According to RPBE ΔSCF on r2SCAN+rVV10 geometries, a surface Ir atom (bonded to 9 Ir, and to C of the adsorbate; 1.2 Å below the adsorbate-free surface's top heavy atom) beside intact adsorbed benzene on Ir(111) surface with a 1/4 ML (2×2) oxygen overlayer in fcc hollow sites (surface coverage 0.98 nm⁻²) (remark: its lab check passed, but had no case like this; a bond of the surface opens) has a BE(Ir 4f7/2) relative to the Fermi edge with single-line experimental calibration of 60.38 eV and a ΔBE(Ir 4f7/2) vs. the substrate peak of -0.43 eV.